Calculations on HfWSi2O8 [Imm2, #44] (+2% biaxial (001) strain at constant perpendicular cell length) with PBEsol yield a strain energy of 11.74 meV atom⁻¹ and a mean in-plane stress σ∥ (positive = tensile) of 9.633 GPa. With rev-vdW-DF2, we obtain for HfSSe [P3m1, #156] (under uniaxial strain of +1.5% in the [1-100] direction, other dimensions fixed) a lowest zone-center optical phonon frequency (negative if imaginary) of 99.13 cm^-1. With revPBE, we obtain for a 2D sheet of CrCoS2Br2 (+1% in-plane biaxial strain) (remark: doubtful) an electronic density of states near the Fermi level (within about 0.2 eV) of 0.204 states/eV per atom and a near-EF spin polarization of 43.97 %. Calculations on MgCdZn4O6 [P3m1] (+1.5% uniaxial strain along [1-100]) with mBJ yield an electron effective mass m* of 0.48 m0. Calculations on TaHf2C2N [P-3m1, #164] with WC yield an electronic density of states near the Fermi level (within about 0.2 eV) of 0.250 states/eV per atom. With PET-OMat-S+D3(BJ) (machine-learned potential), we obtain for ordered Cd0.5Hg0.5ClBr [P21/m, #11] (remark: without LO-TO splitting) a highest phonon wavenumber at q = 0 (without LO–TO splitting) of 208 cm^-1. With PET-OMAD-S (machine-learned potential), we obtain for Hg3SeTe2 [P3m1, #156] (uniaxial strain ε = -3.6% along [0001]) an average volume per atom of 32.3 Å3/atom. With optB88-vdW, we obtain for Tl2PbSnF6 [P4/mmm] a computed direct gap Eg,dir of 0.920 eV. Calculations on 4H-SiC (P63mc configuration 1 prior to optimization) with PBEsol yield a computed band gap Eg of 2.11 eV. When SiC (P63mc) is measured, the band gap is 3.26 eV (4H, 300 K). Calculations on ordered MgGa0.5Al1.5O4 [Cm, #8] with PBEsol yield a length of lattice vector a of 16.88 angstrom, a b-axis lattice constant of 3.113 angstrom, a cell length c of 5.393 angstrom, a ρ of 3.858 g cm⁻³, a mean nearest-neighbor separation of 1.905 angstrom and a conventional unit cell angle β of 96.11 °. With PBE, we obtain for WTiV2O8 [Pm] an electronic density of states near the Fermi level (within about 0.4 eV) of 0.388 states/eV per atom, a near-EF spin polarization of 69.29 % and a largest on-site spin moment of 1.546 Bohr magnetons. Calculations on Rb2FBr [P4/mbm] (-1% uniaxial strain along [100]) with WC yield an average volume per atom of 29.3 Å3/atom. With r2SCAN, we obtain for TaMn3Na2O8 [P63mc, #186] a largest on-site spin moment of 3.810 Bohr magnetons. Calculations on Pb3Sn [P3m1, #156] (P = 1.5 GPa) with PBE (remark: doubtful) yield an electronic DOS g(EF) of 0.205 states/eV per atom. With PBE, we obtain for Al5Cu2Ni2Ir [Cm, #8] (biaxial ε∥ = +1%, (001) plane) a largest Al–ligand distance in the first coordination shell of 3.139 angstrom and a perpendicular strain ε⊥ along the (001) normal of -0.652 %. With PBE, we obtain for CuZnAlP2 [Pmmm] a computed band gap Eg of 0.00 eV.